First-principles data

compound, case, functional, remark, result
gas-phase reaction SiF3(OSiMe3) → SiF3 + OSiMe3, -, a collision-limit estimate on r²SCAN-D4//PBE0-D3(BJ), not checked against measurements, "log10 k∞ (s⁻¹), upper bound, 200 °C -44.5; log10 k∞ (s⁻¹), upper bound, 300 °C -33.4; log10 k∞ (s⁻¹), upper bound, 400 °C -25.5"
As in place of one Si atom in the top plane of the Si-terminated hexagonal MoSi2(10-11) surface, -, rev-vdW-DF2, this method missed its lab check on pure metals, "substitutional incorporation energy (As source: gaseous AsH3 minus 3/2 H2, Si sink: crystalline Si) -1.51 eV; energy change on moving the impurity to this site from an equivalent site 4.5 Å below the surface -1.56 eV"
cleavage of the Ge–Ge bond in the Ge cluster model Ge(GeH3)(OH)2-GeH3 by aqueous OH⁻, "with 3 extra explicit water molecules and 1 M etchant, via an associative route", r²SCAN-D4/SMD//B3LYP-D4, this method missed its lab check, "G(reactant complex) − G(separated reactants) at 25 °C 4.1 kJ mol⁻¹; ΔG‡(TS1) vs. separated reactants (Ge–O formation + H transfer, 25 °C) 32.9 kJ mol⁻¹; G_rel of the 1st intermediate (adduct, T = 25 °C, referenced to separated reactants) 24.6 kJ mol⁻¹; ΔG‡ of TS2 (Ge–Ge scission, 25 °C) measured from the separated reactants 55.6 kJ mol⁻¹; ΔG(IM2) relative to isolated reactants (bond cleaved, new group on central atom, T = 25 °C) 43.1 kJ mol⁻¹; ΔG(TS3, H transfer) vs. separated reactants at 25 °C 56.6 kJ mol⁻¹"
isolated system of one neutral carbon atom and one neutral sodium atom, lowest electronic state identified, scalar-relativistic r²SCAN, -, highest occupied orbital eigenvalue εH at 0.7 Å -3.78 eV; highest occupied orbital eigenvalue εH at 0.8 Å -2.88 eV; highest occupied orbital eigenvalue εH at 0.9 Å -3.09 eV; highest occupied orbital eigenvalue εH at 1 Å -3.22 eV; highest occupied orbital eigenvalue εH at 1.1 Å -3.25 eV; highest occupied orbital eigenvalue εH at 1.2 Å -3.22 eV